formula & symmetry & system & theory & result \\
\hline
Y4AsTe3 (100) surface & No. 139 & 15.0 Å film & r2SCAN+SOC & density of states within about 0.2 eV of the Fermi level 0.441 states/eV per atom \\
Ba4RhO & No. 10 & neutral V_Rh defect, 24-atom cell, from the pure elements & PET-OMAD-S (machine-learned potential) & formation energy 0.64 eV \\